Calculated properties

PET-OMAD-S (machine-learned potential) gives Sn3N4 (R-3m) (remark: without LO-TO splitting) a highest zone-center phonon of 645 cm-1.

DFT (PBEsol) gives B2 CoHf (#221) (same cell size and shape as CoIn) (remark: without LO-TO splitting) a highest zone-center phonon of 188 cm-1.

PET-OMAD-S (machine-learned potential) predicts that Cd5SSe3Te (#160) (at p = 8 GPa) (remark: without LO-TO splitting) has a highest zone-center phonon of 323 cm-1.

PET-OMAD-S (machine-learned potential) gives SrAgGa (#44) (remark: without LO-TO splitting) a highest zone-center phonon of 153 cm-1.

r2SCAN meta-GGA predicts that Rb2AuBi (#63) (remark: without LO-TO splitting) has a highest zone-center phonon of 147 cm-1.

r²SCAN+rVV10 gives MnSnTaS6 (#156) (remark: without LO-TO splitting) a highest zone-center phonon of 391 cm-1.

r2SCAN meta-GGA predicts that Ta5Fe (#123) (+2.4% equibiaxial strain in (100), other strain components zero) (remark: without LO-TO splitting) has a highest zone-center phonon of 209 cm-1.

DFT (PBEsol) gives K2TiTeO6 (#225) (remark: without LO-TO splitting) a highest zone-center phonon of 809 cm-1.

r2SCAN meta-GGA gives CaMgBiH (#129) (remark: without LO-TO splitting) a highest zone-center phonon of 775 cm-1.

PBEsol+D3 gives SiBr3 (#148) (remark: without LO-TO splitting) a highest zone-center phonon of 555 cm-1.

SevenNet-0 (machine-learned potential) predicts that Mn5Ru (#65) (remark: doubtful: it relaxed to a cell whose proportions differ from the given one's by over 8%; without LO-TO splitting) has a highest zone-center phonon of 300 cm-1.

HSE06 hybrid DFT gives PdAuPtSn2 (P3m1) (remark: without LO-TO splitting) a highest zone-center phonon of 194 cm-1.

HSE06 hybrid DFT gives Y3PdAg2 (#123) (remark: without LO-TO splitting) a highest zone-center phonon of 156 cm-1.

DFT (PBEsol) predicts that In4GaAl3Sb8 (#119) (remark: without LO-TO splitting) has a highest zone-center phonon of 304 cm-1.

DFT (PBEsol) predicts that ZnTeO4 (#13) (at p = 12 GPa) (remark: without LO-TO splitting) has a highest zone-center phonon of 810 cm-1.

PET-OMat-S (machine-learned potential) predicts that Fe2GeS4 (#121) (remark: without LO-TO splitting) has a highest zone-center phonon of 334 cm-1.